We ran r2SCAN+rVV10 on rev-vdW-DF2 geometries on an ordered monolayer of the thiol C6HF5S (R-SH → RS* + ½ H2, R = pentafluorophenyl) on bare (111)-oriented silver surface (surface density 2.78 molecules per nm², 1 in each cell) (remark: not checked against measurements) and found that its substrate work function before coating is 4.53 eV.
When an ordered monolayer of the phosphonic acid C11H26NO3P (R-PO(OH)2 → RPO3H* + ½ H2, R = 11-aminoundecyl) on bare (111)-oriented aluminum surface (surface density 4.84 molecules per nm², 1 in each cell) is calculated with BEEF-vdW on rev-vdW-DF2 geometries (remark: not checked against measurements), the substrate work function before coating is 4.32 eV.